Compound & Case & Functional & Remark & Result \\
\hline
GaAlAs2 (P-4m2) at a substitutional Zn doping level of 1.4×10²¹/cm³ (12.5% of Al positions) & ordered alloy, periodic dopants in charge state q = 0, undoped lattice parameters from r2SCAN, w/o SOC & LAK on r2SCAN geometries & the same calculation in HSE06 missed its lab check & theoretical shift in band-gap energy when the undoped host is given as many holes, balanced by a uniform negative background charge 0.018 eV; absorption-edge upshift ΔE (undoped host + jellium, same hole concentration p) 0.340 eV; optical effective mass m*_opt of the dopant-free host with as many holes and a uniform neutralizing background 0.529 m0; unscreened intraband plasma energy ħω_p of the undoped host cell charged with an equal number of holes in jellium 1.89 eV \\
diamond (C) & substitutional vanadium, charge 0, spin 1/2, about D2d symmetry, nucleus: C with 4 C at 1.54 to 1.56 Å, 2.96 Å from the atom with the most spin, mean of 8 alike & PBEsol on HSE06 geometries & not a gapped ground state in this method & ¹³C Fermi contact term a 0.63 MHz; b(¹³C) (where A∥ = a + 2b) 0.76 MHz; Voronoi spin population of the atom 0.002 electrons \\